DFT results

InGaZnO4 quenched into the amorphous state at 270 K ps⁻¹, O atom (bonded to 1 In and 2 Ga; 3.17 Å from the defect) at an O vacancy holding one H (charge -1; as H on metal; the missing O was bonded to 2 In and 1 Ga; nearest metals In at 1.8 Å, Ga at 2.1 Å, In at 2.4 Å, In at 3.5 Å and Ga at 3.5 Å)
functional: r2SCAN meta-GGA
remark: such values missed their lab check; a learned potential made the glass; it may ionize in a larger cell; metals trap two of the electrons, and in HSE06 such forms are almost never as stable as charge +1
quadrupole coupling C_Q of ¹⁷O: 5.13 MHz
field-gradient asymmetry η: 0.65